Simulation summary

Task: estimate the PBEsol result for interstitial F in zinc-blende ZnSe (F-43m) (in the lowest form on its migration path) (remark: not checked against measurements).
Answer: diagonal component of the isotropic elastic dipole tensor, P$_{11}$ = P$_{22}$ = P$_{33}$ (charge state -1, E$_{F}$ at VBM, positive for lattice expansion) 1.8 eV

Q: What does DD-r²SCAN give for the cobalt interstitial ($\mathrm{Co_{i}}$) in zinc-blende gallium monoarsenide (F-43m, cubic) (ground-state structure at each charge state q)?
A: The diagonal component of the isotropic elastic dipole tensor, P$_{11}$ = P$_{22}$ = P$_{33}$ (charge state +1, E$_{F}$ at VBM, positive for lattice expansion) is 3.2 eV.

Q: What does r²SCAN give for nickel substituting for gallium ($\mathrm{Ni_{Ga}}$) in 3C-gallium monophosphide (ground-state structure at each charge state q) (remark: the spin is unsure; not checked against measurements)?
A: The triply degenerate eigenvalue of the elastic dipole tensor (q = 0, > 0 for dilatation of the crystal) is -3.8 eV.

Task: estimate the HSE06 result for an indium self-interstitial ($\mathrm{In_{i}}$) in cubic indium monophosphide (F-43m, cubic) (ground-state structure at each charge state q).
Answer: diagonal component of the isotropic elastic dipole tensor, P$_{11}$ = P$_{22}$ = P$_{33}$ (charge state +2, E$_{F}$ at VBM, positive for lattice expansion) 13.8 eV